{"compound": "a-InGaZnO4 at a low density of 4.75 g/cm³", "system": "Zn atom (bonded to 4 O; 3.08 Å from the defect) at an O vacancy holding one H (charge -1; as H on metal; the missing O was bonded to 1 In, 1 Ga and 2 Zn; nearest metals Zn at 1.7 Å, Ga at 2.0 Å, Zn at 2.3 Å, In at 2.5 Å and Zn at 3.2 Å)", "method": "DFT-r2SCAN", "remark": "not checked against measurements; a learned potential made the glass; it may ionize in a larger cell; metals trap two of the electrons, and in HSE06 such forms are almost never as stable as charge +1; without the cell's charged background, about 0.2 eV higher per unit of positive charge; with the core hole its sign may differ", "Zn 1s XPS binding energy shift (initial-state approximation) referenced to the mean of all Zn sites in the defect-free film [eV]": 0.38, "initial-state chemical shift of the Zn 1s XPS binding energy from the same atom's defect-free value [eV]": -0.22}